Simulation summary

Task: estimate the DFT-HSE06 result for RbYCuBr₅ (C2/c).
Answer: calculated band gap 3.59 eV

Q: What does DFT-HSE06 give for C12H18N4Se2 (C2/c)?
A: The calculated band gap is 3.93 eV.

Q: What does DFT-HSE06 give for ordered Cd₀.₅Zn₀.₅O (P-4m2)?
A: The calculated band gap is 1.45 eV.

Q: What does DFT-HSE06 give for Fr3EuF6 (R-3m)?
A: The calculated band gap is 5.08 eV.

Q: What does DFT-r2SCAN give for BaRhSbO6 (P312)?
A: The calculated band gap is 0.41 eV.

Task: estimate the DFT-HSE06 result for LiSr₂US₅ (Cmc2₁).
Answer: calculated band gap 2.04 eV

Q: What does DFT-HSE06 give for In₂VBr₄ (Pbam)?
A: The calculated band gap is 1.42 eV.

Task: estimate the DFT-HSE06 result for SrTiNiP₂ (I-4m2).
Answer: calculated band gap 0.46 eV